DFT results

Within DFT (r2SCAN), YCuW₂O₈ (yttrium copper tungsten oxide) (P1̄) is found to have a distance to the next valence band of 0.58 eV.

Fr₂SiS₄ (C2/m) was studied in r2SCAN+rVV10, where its distance to the next valence band equals 0.00 eV.

Within r2SCAN+rVV10, Rb₄PtO₂ (rubidium platinum oxide) (R3̄m) is found to have a distance to the next valence band of 0.00 eV.

Within DFT (r2SCAN), RbHgF₂ (rubidium mercury fluoride) (Pm) is found to have a distance to the next valence band of 1.39 eV.

Within DFT (r2SCAN), Li₅BiS₄ (lithium bismuth sulfide) (Immm) is found to have a distance to the next valence band of 1.11 eV.

Within r2SCAN+rVV10, SrCdBiF (strontium cadmium bismuth fluoride) (P4/nmm) is found to have a distance to the next valence band of 0.00 eV.

LiBC (P63/mmc) was studied in DFT (r2SCAN), where its distance to the next valence band equals 0.00 eV.

Cs₂Ni₃S₄ (cesium nickel sulfide) (P6₃/mmc) was studied in r2SCAN+rVV10, where its distance to the next valence band equals 0.00 eV.

C₆H₂Cl₃NO₂ (P1̄) was studied in r2SCAN+rVV10, where its distance to the next valence band equals 0.01 eV.

Within r2SCAN+rVV10, C₃₈H₃₂F₂N₂Si₂ (P1̄) is found to have a distance to the next valence band of 0.04 eV.

Within r2SCAN+rVV10, C₄H₇N₃O (P2₁/c) is found to have a distance to the next valence band of 0.00 eV.

NaAgP₂O₆ (C2/c) was studied in DFT (r2SCAN), where its distance to the next valence band equals 0.06 eV.

Fr₂Pd₃S₄ (francium palladium sulfide) (Fmmm) was studied in r2SCAN+rVV10, where its distance to the next valence band equals 0.03 eV.

K₂AgNpO₆ (potassium silver neptunium oxide) (I4/mmm) was studied in DFT (r2SCAN) (remark: Its Ag is formally divalent, but has no moment here. Opposed spins weren't tried, and may lie lower and have a far wider gap, so this state and its values may be false), where its distance to the next valence band equals 0.51 eV.

Within r2SCAN+rVV10, C₄H₄O₄ (Pc) is found to have a distance to the next valence band of 0.09 eV.

SrSc₄Si₅O₁₇ (P2₁/m) was studied in DFT (r2SCAN), where its distance to the next valence band equals 0.00 eV.